Formula  Space group  Method  Formation energy per atom [eV per atom]
TiMoN2  P-6, no. 174  PET-OMat-S (machine-learned potential)  -1.0